Relaxed structures from a DFT study of interstitial H at the Zn core of the 30° Shockley partial in ZnTe (F-43m)

They can include metastable forms and reference structures, such as a clean host or a free molecule. Learned potentials proposed many of the starting structures, and made any amorphous part.

The defect in the dipole's cell (HTe288Zn288, charge +1), relaxed in r2SCAN:
577
Lattice="23.1802 -21.2111 1.0321 21.8721 21.2111 -1.1864 0 0 17.2967" pbc="T T T"
Te 11.88 10.095 -0.557
Zn 29.39 11.079 -0.528
Te 29.391 13.697 -0.492
Te 16.928 6.583 -0.385
Zn 26.922 7.539 -0.41
Te 19.41 10.125 -0.377
Te 26.907 10.168 -0.43
Zn 14.388 10.968 -0.444
Zn 21.906 11.02 -0.374
Te 14.422 13.647 -0.432
Zn 16.94 14.529 -0.358
Zn 24.421 14.569 -0.383
Zn 24.507 3.989 -0.267
Te 24.451 6.626 -0.348
Zn 19.42 7.471 -0.348
Te 21.921 13.667 -0.349
Te 24.46 17.21 -0.31
Zn 19.518 18.092 -0.261
Te 27.217 -0.438 -0.063
Zn 22.223 0.444 -0.071
Zn 29.622 0.535 -0.052
Zn 14.733 0.338 0.001
Zn 19.891 -3.094 0.108
Te 17.424 -3.983 0.17
Zn 27.393 -3.07 0.171
Te 30.042 -7.515 0.292
Te 15.008 -7.514 0.351
Zn 32.584 -6.844 0.414
Zn 12.472 -3.079 0.352
Zn 10.017 -6.625 0.588
Te 10 -4.023 0.641
Te 32.808 -4.094 0.653
Zn 35.343 -3.101 0.731
Te 40.174 -4.021 0.752
Zn 5.092 -3.09 0.81
Te 42.824 -0.461 0.904
Te 5.178 -0.443 0.93
Te 35.392 -0.433 0.956
Zn 2.735 0.456 1.03
Zn 40.374 0.46 0.963
Te 40.553 3.1 1.177
Zn 5.518 3.962 1.28
Zn 35.697 4.109 1.332
Te 35.678 6.714 1.403
Zn 33.189 0.735 1.548
Zn 8.106 7.441 1.489
Te 10.688 2.966 1.569
Te 33.186 3.288 1.595
Zn 30.654 7.596 1.608
Te 30.651 10.209 1.618
Zn 13.17 3.886 1.723
Te 13.152 6.562 1.679
Te 28.192 6.66 1.745
Te 15.65 10.112 1.73
Zn 25.651 11.049 1.74
Zn 28.154 14.587 1.686
Zn 28.217 4.036 1.824
Te 20.697 6.608 1.823
Zn 15.651 7.443 1.763
Zn 23.18 7.504 1.811
Te 23.163 10.145 1.786
Zn 18.153 10.996 1.782
Te 18.177 13.654 1.805
Te 25.659 13.684 1.768
Zn 20.684 14.548 1.819
Te 18.283 3.071 1.881
Te 25.779 3.096 1.904
Zn 20.758 3.961 1.904
Te 20.733 17.198 1.893
Zn 23.243 18.107 1.866
Zn 11.171 0.293 1.981
Te 23.498 -0.451 2.106
Te 30.972 -0.428 2.1
Zn 18.494 0.43 2.098
Zn 25.947 0.464 2.092
Te 16.05 -0.474 2.169
Te 26.153 -18.106 2.285
Zn 21.193 -17.208 2.31
Te 21.169 -3.978 2.278
Te 28.721 -3.976 2.331
Zn 16.164 -3.107 2.337
Zn 23.643 -3.094 2.268
Te 21.253 -14.564 2.389
Te 28.752 -14.585 2.408
Zn 23.762 -13.684 2.375
Te 23.776 -11.03 2.399
Zn 26.28 -10.167 2.422
Zn 18.785 -10.137 2.432
Te 18.752 -7.502 2.41
Te 26.269 -7.503 2.385
Zn 21.236 -6.621 2.365
Zn 16.312 -13.64 2.475
Te 31.3 -11.086 2.514
Te 16.29 -11.017 2.51
Zn 28.769 -6.656 2.451
Zn 13.756 -6.643 2.529
Te 13.714 -4.03 2.481
Zn 31.175 -3.062 2.509
Zn 33.818 -10.263 2.638
Te 33.852 -7.569 2.619
Zn 11.28 -10.137 2.676
Te 11.267 -7.524 2.721
Zn 36.376 -6.705 2.767
Zn 8.806 -3.101 2.846
Te 6.304 -3.998 2.947
Te 36.469 -4.023 2.896
Zn 38.997 -3.126 2.943
Te 8.859 -0.478 3.083
Te 39.11 -0.463 3.113
Zn 6.438 0.475 3.085
Zn 44.077 0.455 3.081
Te 1.478 -0.45 3.178
Zn 36.692 0.521 3.154
Te 6.776 3.104 3.447
Zn 39.365 4.024 3.356
Te 36.854 3.136 3.467
Zn 9.366 3.905 3.644
Zn 34.429 7.59 3.587
Te 9.352 6.578 3.677
Zn 31.887 4.139 3.777
Te 31.926 6.737 3.752
Zn 11.876 7.407 3.829
Te 11.891 10.093 3.787
Zn 29.39 11.079 3.794
Te 29.39 13.698 3.833
Te 14.506 3.045 3.94
Te 16.931 6.592 3.943
Zn 26.922 7.538 3.911
Te 19.41 10.129 3.949
Te 26.907 10.168 3.892
Zn 14.396 10.971 3.889
Te 14.428 13.644 3.908
Zn 24.421 14.571 3.941
Te 29.49 3.129 3.984
Zn 16.99 3.936 4.024
Te 24.451 6.626 3.974
Zn 19.423 7.477 3.978
Zn 21.907 11.022 3.95
Te 21.921 13.668 3.976
Zn 16.942 14.525 3.973
Te 24.46 17.211 4.012
Te 22.045 3.083 4.08
Zn 24.506 3.989 4.056
Zn 19.53 18.092 4.074
Te 12.353 -0.501 4.309
Te 19.774 -0.455 4.271
Te 27.237 -0.451 4.262
Zn 14.786 0.418 4.319
Zn 22.228 0.445 4.252
Zn 29.658 0.517 4.254
Te 24.932 -3.977 4.441
Zn 19.899 -3.095 4.432
Te 22.405 -18.108 4.463
Zn 24.929 -17.218 4.454
Te 24.998 -14.565 4.533
Te 22.501 -7.501 4.53
Zn 24.992 -6.631 4.537
Te 17.434 -3.991 4.497
Zn 27.413 -3.1 4.476
Te 17.524 -14.555 4.623
Zn 20.027 -13.669 4.56
Zn 27.519 -13.706 4.573
Te 20.027 -11.028 4.589
Te 27.538 -11.039 4.589
Zn 22.524 -10.15 4.56
Te 30.056 -7.513 4.62
Zn 17.492 -6.623 4.577
Te 32.594 -3.927 4.632
Zn 12.453 -3.108 4.633
Zn 30.054 -10.202 4.67
Zn 15.04 -10.142 4.686
Te 15.013 -7.521 4.68
Zn 32.557 -6.639 4.728
Te 12.539 -11.008 4.82
Zn 10.02 -6.641 4.907
Te 10.001 -4.032 4.979
Zn 35.141 -3.124 5.009
Te 40.194 -4.026 5.099
Zn 5.094 -3.091 5.128
Te 42.825 -0.461 5.234
Te 5.185 -0.445 5.238
Te 35.365 -0.443 5.274
Zn 2.742 0.458 5.347
Zn 40.374 0.459 5.293
Zn 10.041 0.293 5.406
Te 40.554 3.1 5.504
Zn 5.534 3.961 5.62
Zn 35.695 4.111 5.656
Te 35.679 6.715 5.727
Te 10.586 2.957 5.811
Zn 8.116 7.431 5.848
Zn 33.173 0.744 5.865
Te 33.183 3.297 5.919
Zn 30.652 7.598 5.929
Te 30.651 10.211 5.941
Te 13.13 6.506 6.01
Zn 28.146 14.582 6.012
Zn 13.134 3.801 6.059
Zn 28.218 4.033 6.138
Te 20.7 6.609 6.147
Te 28.192 6.658 6.066
Zn 15.627 7.418 6.092
Zn 23.181 7.503 6.134
Te 15.644 10.093 6.06
Te 23.162 10.144 6.109
Zn 18.147 10.985 6.11
Zn 25.649 11.046 6.062
Te 18.176 13.646 6.135
Te 25.653 13.679 6.091
Zn 20.683 14.544 6.146
Te 18.29 3.071 6.209
Te 25.779 3.093 6.224
Zn 20.763 3.963 6.227
Te 20.741 17.195 6.225
Zn 23.251 18.106 6.194
Te 23.501 -0.45 6.428
Te 30.971 -0.436 6.429
Zn 18.498 0.429 6.413
Zn 25.954 0.459 6.403
Te 16.054 -0.467 6.484
Te 26.163 -18.105 6.609
Zn 21.192 -17.207 6.636
Te 21.171 -3.977 6.603
Zn 16.15 -3.105 6.644
Zn 23.646 -3.094 6.586
Te 21.252 -14.564 6.713
Te 28.759 -14.586 6.74
Zn 23.761 -13.682 6.698
Te 23.775 -11.03 6.721
Zn 26.279 -10.162 6.743
Te 18.752 -7.502 6.738
Te 26.267 -7.501 6.706
Zn 21.236 -6.62 6.688
Te 28.729 -3.971 6.655
Zn 31.227 -3.111 6.725
Zn 16.313 -13.641 6.801
Te 31.303 -11.089 6.849
Te 16.292 -11.018 6.837
Zn 18.785 -10.136 6.757
Zn 13.753 -6.626 6.842
Zn 28.766 -6.642 6.759
Te 13.698 -4.013 6.797
Te 33.827 -7.52 6.903
Zn 33.806 -10.212 6.951
Zn 11.28 -10.131 7
Te 11.267 -7.518 7.049
Zn 36.347 -6.68 7.086
Te 36.401 -4.002 7.164
Zn 8.767 -3.063 7.151
Zn 38.942 -3.127 7.248
Te 6.287 -4.009 7.271
Te 39.093 -0.465 7.433
Zn 6.477 0.387 7.407
Zn 44.085 0.454 7.405
Te 8.871 -0.511 7.545
Te 1.489 -0.45 7.501
Zn 36.672 0.515 7.462
Zn 39.361 4.021 7.68
Te 6.762 3.052 7.783
Te 36.85 3.132 7.79
Zn 34.429 7.592 7.909
Zn 9.354 3.774 7.988
Te 9.362 6.5 8.016
Zn 31.882 4.146 8.096
Te 31.924 6.744 8.076
Zn 11.861 7.41 8.142
Te 11.878 10.102 8.094
Zn 29.39 11.08 8.118
Zn 26.92 7.542 8.229
Te 26.907 10.17 8.215
Zn 14.385 10.977 8.207
Te 14.413 13.653 8.22
Te 29.392 13.698 8.155
Te 14.493 3.004 8.269
Te 29.486 3.135 8.303
Zn 16.965 3.922 8.341
Te 16.929 6.582 8.266
Te 24.45 6.626 8.297
Zn 19.421 7.47 8.301
Te 19.412 10.124 8.274
Zn 21.908 11.019 8.275
Te 21.923 13.665 8.301
Zn 16.93 14.528 8.293
Zn 24.423 14.569 8.266
Te 24.464 17.209 8.341
Te 22.045 3.084 8.404
Zn 24.506 3.989 8.374
Zn 19.509 18.091 8.391
Te 12.337 -0.552 8.502
Te 19.764 -0.453 8.595
Te 27.234 -0.449 8.582
Zn 14.733 0.337 8.65
Zn 22.22 0.445 8.569
Zn 29.656 0.522 8.551
Zn 19.886 -3.094 8.748
Te 22.407 -18.109 8.787
Zn 24.929 -17.218 8.774
Te 17.42 -3.984 8.815
Te 24.931 -3.977 8.762
Zn 27.413 -3.099 8.781
Te 17.524 -14.557 8.948
Te 24.996 -14.564 8.855
Zn 20.027 -13.671 8.884
Zn 27.514 -13.7 8.893
Te 20.028 -11.029 8.913
Te 27.536 -11.034 8.91
Zn 22.525 -10.151 8.883
Te 22.5 -7.503 8.854
Te 30.054 -7.5 8.935
Zn 17.487 -6.617 8.9
Zn 24.99 -6.63 8.855
Te 32.588 -3.92 8.915
Zn 30.048 -10.182 8.986
Zn 15.038 -10.135 9.008
Te 15.007 -7.513 8.999
Zn 32.559 -6.623 9.032
Zn 12.472 -3.079 9
Te 12.539 -11.005 9.142
Zn 10.017 -6.624 9.235
Te 10 -4.022 9.289
Zn 35.127 -3.132 9.315
Te 40.165 -4.022 9.405
Zn 5.095 -3.089 9.459
Te 42.819 -0.462 9.552
Te 5.179 -0.443 9.579
Te 35.358 -0.446 9.596
Zn 40.367 0.456 9.608
Zn 2.737 0.457 9.679
Te 40.553 3.097 9.826
Zn 5.519 3.965 9.928
Zn 35.693 4.112 9.975
Te 35.677 6.717 10.049
Zn 8.107 7.448 10.135
Zn 33.168 0.747 10.179
Te 10.689 2.967 10.217
Te 33.18 3.301 10.238
Te 13.153 6.564 10.326
Zn 30.652 7.602 10.252
Te 30.651 10.214 10.265
Zn 28.156 14.587 10.334
Zn 13.171 3.887 10.372
Zn 28.208 4.05 10.445
Te 28.189 6.671 10.386
Zn 15.651 7.446 10.412
Te 15.65 10.115 10.378
Te 23.165 10.145 10.435
Zn 18.153 10.996 10.431
Zn 25.653 11.048 10.387
Te 25.661 13.683 10.417
Te 18.284 3.07 10.53
Te 25.775 3.097 10.545
Te 20.699 6.608 10.472
Zn 23.182 7.503 10.458
Te 18.175 13.654 10.453
Zn 20.683 14.547 10.468
Te 20.732 17.197 10.541
Zn 23.242 18.107 10.515
Zn 11.172 0.294 10.63
Zn 20.759 3.961 10.55
Te 23.492 -0.448 10.746
Te 30.961 -0.426 10.744
Zn 18.495 0.429 10.745
Zn 25.942 0.464 10.71
Te 16.051 -0.474 10.817
Te 26.155 -18.105 10.933
Te 21.156 -3.98 10.919
Zn 23.624 -3.092 10.89
Zn 21.192 -17.209 10.959
Te 21.252 -14.565 11.037
Zn 23.762 -13.684 11.022
Te 23.775 -11.031 11.046
Te 26.263 -7.503 11.029
Zn 21.234 -6.623 11.01
Te 28.718 -3.969 10.974
Zn 16.164 -3.107 10.984
Zn 31.215 -3.103 10.975
Te 28.754 -14.582 11.056
Zn 16.311 -13.639 11.122
Zn 26.279 -10.166 11.066
Zn 18.784 -10.137 11.079
Te 18.749 -7.503 11.058
Zn 28.76 -6.644 11.069
Te 13.715 -4.029 11.13
Te 31.301 -11.079 11.157
Te 16.29 -11.017 11.158
Te 33.822 -7.516 11.219
Zn 13.756 -6.642 11.177
Zn 33.807 -10.213 11.268
Zn 11.281 -10.134 11.324
Te 11.268 -7.521 11.37
Zn 36.345 -6.68 11.407
Te 36.388 -4 11.484
Zn 8.809 -3.101 11.495
Te 6.306 -3.998 11.596
Zn 38.937 -3.128 11.568
Te 8.86 -0.478 11.731
Zn 6.439 0.476 11.734
Zn 44.075 0.454 11.727
Te 1.477 -0.45 11.826
Te 39.094 -0.466 11.755
Zn 36.677 0.519 11.765
Zn 39.361 4.023 12.001
Te 6.777 3.105 12.095
Te 36.849 3.134 12.109
Zn 34.43 7.595 12.233
Zn 9.367 3.907 12.291
Te 9.353 6.581 12.323
Zn 31.886 4.154 12.413
Te 31.925 6.75 12.399
Te 11.885 10.108 12.414
Zn 29.391 11.08 12.444
Zn 11.874 7.418 12.47
Te 26.908 10.169 12.542
Zn 14.391 10.98 12.532
Te 14.418 13.657 12.541
Te 29.391 13.699 12.482
Te 14.508 3.045 12.588
Te 29.475 3.175 12.617
Te 16.933 6.592 12.591
Te 24.452 6.627 12.622
Zn 19.425 7.476 12.627
Zn 26.923 7.539 12.558
Te 19.412 10.129 12.597
Zn 21.908 11.021 12.599
Te 21.922 13.667 12.623
Zn 16.936 14.529 12.616
Zn 24.422 14.57 12.589
Te 22.046 3.083 12.728
Zn 16.991 3.936 12.673
Zn 24.507 3.99 12.699
Te 24.46 17.21 12.659
Zn 19.514 18.092 12.713
Zn 29.613 0.577 12.817
Te 19.773 -0.455 12.919
Te 27.215 -0.442 12.896
Zn 22.227 0.445 12.895
Te 12.355 -0.5 12.959
Zn 14.787 0.418 12.968
Te 22.405 -18.109 13.111
Zn 24.929 -17.219 13.102
Te 17.434 -3.991 13.146
Te 24.888 -3.983 13.074
Zn 19.898 -3.095 13.079
Zn 27.346 -3.094 13.063
Te 24.997 -14.566 13.181
Zn 20.025 -13.671 13.207
Zn 27.518 -13.708 13.22
Te 20.024 -11.03 13.237
Te 27.535 -11.041 13.236
Zn 22.521 -10.154 13.206
Te 22.495 -7.505 13.178
Te 30.047 -7.52 13.248
Zn 17.492 -6.623 13.225
Zn 24.986 -6.638 13.176
Te 32.602 -3.929 13.197
Te 17.522 -14.556 13.27
Zn 30.053 -10.213 13.312
Zn 15.041 -10.14 13.334
Te 15.014 -7.52 13.328
Zn 12.456 -3.108 13.283
Zn 32.541 -6.656 13.35
Te 12.54 -11.003 13.468
Zn 10.021 -6.641 13.556
Te 10.003 -4.032 13.628
Zn 35.152 -3.101 13.641
Te 40.17 -4.021 13.722
Zn 5.094 -3.091 13.776
Te 42.819 -0.462 13.878
Te 5.185 -0.445 13.886
Te 35.375 -0.434 13.92
Zn 40.368 0.459 13.93
Zn 2.741 0.457 13.994
Zn 10.042 0.294 14.054
Te 40.551 3.099 14.149
Zn 5.535 3.959 14.268
Zn 35.695 4.114 14.296
Te 35.679 6.718 14.373
Zn 33.186 0.759 14.457
Te 10.586 2.958 14.459
Zn 8.117 7.426 14.495
Te 33.179 3.308 14.56
Zn 30.654 7.599 14.581
Te 30.652 10.212 14.591
Zn 30.845 -2.889 14.735
Zn 13.134 3.803 14.705
Te 13.128 6.51 14.651
Te 28.191 6.664 14.719
Zn 15.626 7.42 14.737
Te 15.642 10.096 14.701
Zn 25.65 11.044 14.712
Te 25.654 13.677 14.74
Zn 28.146 14.581 14.661
Zn 28.213 4.041 14.791
Te 20.701 6.608 14.796
Zn 23.183 7.502 14.783
Te 23.162 10.143 14.759
Zn 18.146 10.987 14.755
Te 18.174 13.649 14.776
Zn 20.683 14.545 14.791
Zn 23.247 18.106 14.838
Te 18.292 3.07 14.858
Te 25.776 3.099 14.874
Zn 20.765 3.962 14.877
Te 20.735 17.196 14.863
Te 30.921 -0.316 15.033
Zn 25.942 0.467 15.038
Te 16.056 -0.467 15.133
Te 23.495 -0.449 15.078
Zn 18.501 0.428 15.063
Zn 23.639 -3.091 15.237
Te 26.163 -18.106 15.257
Zn 21.19 -17.209 15.282
Zn 23.759 -13.685 15.345
Zn 21.236 -6.622 15.338
Te 21.167 -3.978 15.254
Te 28.611 -3.998 15.28
Zn 16.153 -3.105 15.295
Te 21.251 -14.565 15.361
Te 28.759 -14.587 15.387
Zn 16.314 -13.64 15.448
Te 23.772 -11.032 15.369
Zn 26.275 -10.171 15.39
Zn 18.785 -10.137 15.406
Te 18.752 -7.502 15.387
Te 26.26 -7.507 15.354
Zn 28.77 -6.691 15.385
Te 13.701 -4.013 15.447
Te 31.303 -11.092 15.495
Te 16.292 -11.018 15.485
Te 33.836 -7.528 15.527
Zn 13.754 -6.626 15.492
Zn 33.81 -10.231 15.589
Zn 11.281 -10.13 15.65
Te 11.268 -7.517 15.698
Zn 36.362 -6.685 15.733
Te 36.407 -4 15.8
Zn 8.767 -3.063 15.799
Te 6.287 -4.009 15.919
Zn 38.959 -3.123 15.888
Zn 44.083 0.454 16.05
Te 1.487 -0.45 16.147
Te 39.101 -0.463 16.08
Zn 6.477 0.386 16.055
Zn 36.689 0.528 16.106
Te 8.87 -0.511 16.193
Zn 39.364 4.024 16.326
Te 6.761 3.051 16.431
Te 36.85 3.14 16.434
H 32.272 -3.502 16.466
Zn 9.353 3.771 16.637
Zn 34.431 7.59 16.558
Te 9.362 6.498 16.665
Te 31.926 6.739 16.726
Zn 31.889 4.141 16.752
Zn 11.862 7.403 16.788
Te 14.492 3.005 16.916
Te 29.487 3.142 16.96
Zn 16.964 3.922 16.988
Te 22.046 3.083 17.055
Te 12.337 -0.552 17.15
Te 19.767 -0.453 17.247
Te 22.405 -18.11 17.433
Zn 24.928 -17.22 17.422
Te 24.927 -3.978 17.416
Te 24.994 -14.567 17.504
Zn 20.028 -13.67 17.533
Zn 27.512 -13.707 17.542
Zn 22.525 -10.151 17.533
Te 22.502 -7.502 17.504
Zn 17.488 -6.617 17.549
Zn 24.993 -6.634 17.511
Te 17.524 -14.556 17.596
Te 20.028 -11.029 17.562
Te 27.53 -11.04 17.56
Zn 30.044 -10.205 17.636
Zn 15.039 -10.135 17.657
Te 12.54 -11.007 17.791
